| crystal | system | theory | remark | ²H QCC (C_Q) [MHz] | EFG tensor asymmetry |
|---|---|---|---|---|---|
| non-crystalline In-Ga oxide of metal composition In:Ga = 1:5 | H atom (of a hydroxyl; nearest O at 0.974 and 2.08 Å; its O has Ga at 1.94 Å (which has 5 O), Ga at 2.02 Å (5 O)) at interstitial H (charge +1; as a hydroxyl; nearest metals Ga at 2.4 Å, Ga at 2.5 Å, Ga at 2.9 Å, In at 3.0 Å and Ga at 3.1 Å) | HSE06 on r2SCAN geometries | such values missed their lab check, which had only other elements; a learned potential made the glass; includes a lasting rearrangement of the glass | 0.274 | 0.06 |
| non-crystalline In-Ga oxide of metal composition In:Ga = 1:2 | H atom (neighbours Ga at 1.54 Å (which has 3 O); nearest O at 2.57 and 2.57 Å) at an O vacancy holding one H (charge -1; as H on metal; the missing O was bonded to 3 Ga; nearest metals Ga at 1.9 Å, Ga at 2.2 Å, Ga at 2.5 Å, Ga at 2.5 Å and Ga at 2.9 Å) | r2SCAN meta-GGA | such values missed their lab check, which had only other elements; a learned potential made the glass; metals trap two of the electrons, and in HSE06 such forms are almost never as stable as charge +1; includes a lasting rearrangement of the glass | 0.085 | 0.06 |
| amorphous In-Ga-Zn-O (In:Ga:Zn = 3:2:1) | H atom (neighbours Zn at 1.64 Å (which has 3 O), Ga at 1.72 Å (4 O); nearest O at 2.50 and 2.55 Å) at an O vacancy holding one H (charge +1; as H on metal; the missing O was bonded to 1 In, 1 Ga and 1 Zn; nearest metals Ga at 1.8 Å, Zn at 1.9 Å, In at 2.3 Å, Ga at 3.2 Å and Ga at 3.5 Å) | LAK on r2SCAN geometries | such values missed their lab check, which had only other elements; a learned potential made the glass | 0.086 | 0.10 |
| amorphous In-Ga-Zn-O (In:Ga:Zn = 5:1:6) | H atom (neighbours In at 1.77 Å (which has 4 O), In at 2.05 Å (5 O), Zn at 2.22 Å (4 O); nearest O at 2.45 and 2.79 Å) at an O vacancy holding one H (charge +1; as H on metal; the missing O was bonded to 2 In and 2 Zn; nearest metals In at 1.8 Å, In at 2.1 Å, Zn at 2.4 Å, Zn at 2.7 Å and Zn at 2.9 Å) | r2SCAN meta-GGA | such values missed their lab check, which had only other elements; a learned potential made the glass; includes a lasting rearrangement of the glass | 0.057 | 0.41 |